Compound, Space group, Functional, Result
V2W3O14, P21/m, r2SCAN+U, density 5.85 g/cm³; energy above competing phases 19 meV/atom
monoclinic BiV3O9, C2/c, r2SCAN+rVV10, density 3.56 g/cm³; energy above competing phases 61 meV/atom; cohesive energy 5.57 eV/atom
cubic (SF3)(BF4), P23, r2SCAN+rVV10, density 2.22 g/cm³; energy above competing phases 19 meV/atom; cohesive energy 4.06 eV/atom
monoclinic Cs2Zn3SnTe6, C2/c, r2SCAN+rVV10, density 5.12 g/cm³; energy above competing phases -4 meV/atom; cohesive energy 2.81 eV/atom
rhombohedral Co3RhSn3Ge3Te6, R-3, r2SCAN, density 7.36 g/cm³; energy above competing phases 18 meV/atom; cohesive energy 3.66 eV/atom
monoclinic Cu3In2AlO6, C2/m, r2SCAN, density 6.10 g/cm³; energy above competing phases 46 meV/atom; cohesive energy 4.71 eV/atom
orthorhombic Bi2Ga4O9, Pbam, r2SCAN, density 7.14 g/cm³; energy above competing phases -21 meV/atom; cohesive energy 4.61 eV/atom
cubic KPo4Te3, Pm-3m, r2SCAN+rVV10, density 7.41 g/cm³; energy above competing phases 57 meV/atom; cohesive energy 2.49 eV/atom; states at Fermi level 0.46 per eV per atom
monoclinic Zr8Re, C2/m, r2SCAN, density 7.61 g/cm³; energy above competing phases 28 meV/atom; cohesive energy 5.92 eV/atom; states at Fermi level 0.87 per eV per atom
trigonal HfNb6Mo5, P3m1, r2SCAN, density 9.83 g/cm³; energy above competing phases 41 meV/atom; states at Fermi level 0.99 per eV per atom
ScO, Fm-3m, r2SCAN, density 4.60 g/cm³; energy above competing phases 98 meV/atom; states at Fermi level 0.45 per eV per atom
hexagonal Hf3Ti2B8N, P-6m2, r2SCAN, density 9.04 g/cm³; energy above competing phases 58 meV/atom; cohesive energy 7.06 eV/atom; states at Fermi level 0.11 per eV per atom
monoclinic Ag6Al7O12, C2/m, r2SCAN, density 6.22 g/cm³; cohesive energy 5.35 eV/atom; states at Fermi level 0.056 per eV per atom
hexagonal ReOsB4, P-6m2, r2SCAN, density 12.87 g/cm³; energy above competing phases -24 meV/atom; cohesive energy 7.05 eV/atom; states at Fermi level 0.13 per eV per atom
MgZnSe2, Pmn21, r2SCAN+rVV10, density 4.25 g/cm³; energy above competing phases 25 meV/atom; cohesive energy 3.35 eV/atom
triclinic Sb2O2BrF, P-1, r2SCAN+rVV10, density 5.17 g/cm³; energy above competing phases 31 meV/atom; cohesive energy 3.79 eV/atom